DFT-PBEsol predicts that KLaF$_4$ in P4/mmm, tetragonal has a proportion of the expansion from γ > 0 modes offset by γ < 0 modes at 300 K in PBEsol of 1 %.
DFT-PBEsol gives Cs$_3$SnF$_5$ in Pm, monoclinic a proportion of the expansion from γ > 0 modes offset by γ < 0 modes at 300 K in PBEsol of 4 %.
DFT-PBEsol predicts that double perovskite NaBa$_2$IO$_6$ has a proportion of the expansion from γ > 0 modes offset by γ < 0 modes at 300 K in PBEsol of 0.0 %.